{"formula": "VGeSi", "sg": "F222", "xc": "SevenNet-l3i5 (machine-learned potential)", "formation energy per atom [eV per atom]": -0.3}
{"formula": "tetragonal Al2AsBi", "sg": "P-4m2", "xc": "MACE-MPA-0 (machine-learned potential)", "GH [GPa]": 20.43, "Young's modulus (Voigt–Reuss–Hill average) [GPa]": 54.08, "C11 [GPa]": 76.13, "C12 [GPa]": 28.73, "C13 [GPa]": 43.47, "C33 [GPa]": 80.36}
{"formula": "Ge2SbScSe5", "case": "two-dimensional crystal, two layers, parallel, Se over a deeper Se", "xc": "LDA", "calculated VBM–CBM gap [eV]": 0.0}
{"formula": "orthorhombic PbBrCl (lead bromochloride)", "sg": "Cmmm", "case": "1 + 1 superlattice", "xc": "GLLB-SC", "harmonic average of the effective mass of holes over crystal directions [mₑ]": 1.156}
{"formula": "In2Te3", "case": "sheet, two layers, turned 180°, Te over Te", "xc": "LDA", "vacuum work function [eV]": 5.5}
{"formula": "FeBr2 (iron(II) bromide)", "case": "two-dimensional crystal, two layers, parallel, Br over Fe", "xc": "GGA-PBE", "calculated VBM–CBM gap [eV]": 0.0}
{"formula": "SnSiCS", "case": "sheet", "xc": "PBE+D3(BJ)", "calculated VBM–CBM gap [eV]": 0.8}
{"formula": "ordered In0.5Ga0.5Se", "case": "two-dimensional crystal, two layers, turned 180°, Se over In", "xc": "PET-MAD-S 1.6+D3(BJ) (machine-learned potential)", "bilayer binding energy [J m⁻²]": 0.287}